Calculated properties

Q: What does SevenNet-0 (machine-learned potential) give for CaMnIrO4 (P2/m) (remark: doubtful: the cell and its end members may not have kept one structure)?
A: The alloy formation enthalpy from the Cmmm parent compounds Ca₂IrO₄ and Mn₂IrO₄ is -16.00 meV atom⁻¹.